DFT results

FeCo2P2 (C2/m) by DFT (PBE) → largest local moment 1.91 Bohr magnetons, magnetization 0.00 T, magnitude of the spin polarization at the Fermi level 0.0 %, energetic preference for ferromagnetism over the lowest-lying alternative ordering -99 meV per magnetic atom
HgF2 (Pnma, orthorhombic), start: r²SCAN by G0W0 from r2SCAN → min. Eg^dir (G0W0, r2SCAN start) 3.20 eV, Eg,dir − Eg (G0W0 on r2SCAN) 0.00 eV
MnCuNaS2 (P4/nmm, tetragonal) by DFT (r2SCAN) → ΔEf -0.85 eV atom⁻¹
Sn3Ba5 (I4/mcm, tetragonal) by DFT (r2SCAN) → net magnetization 0.00 μB/atom
Cu2Hg(CN)4 (P1) by r2SCAN+rVV10 → computed direct gap Eg^dir 2.46 eV
MgLi2SiO4 (Pc, monoclinic) by hybrid DFT (HSE06) → computed direct gap Eg^dir 7.04 eV
MgSrSi2N4 (P-62c, hexagonal) by DFT (r2SCAN) → ΔEf -1.30 eV atom⁻¹
Pb2LiCs (Fd-3m, cubic) by DFT (r2SCAN) → net magnetization 0.00 μB/atom
As2TeSe2 (Cm, monoclinic) by hybrid DFT (HSE06) → computed bandgap energy 1.07 eV [observed: As2TeSe2 (amorphous): optical gap = 1.01 eV (optical absorption edge)]
ScMnRh4Sb2 (R-3m) by DFT (r2SCAN) → net magnetization 0.00 μB/atom
TlEu3O (Pm-3m, cubic) by DFT (r2SCAN) → bulk modulus B0 50 GPa
sulvanite NbCu3S4 by r2SCANh → computed direct gap Eg^dir 2.96 eV, ρ 4.11 g/cm^3, energy relative to the most stable decomposition products -78 meV per atom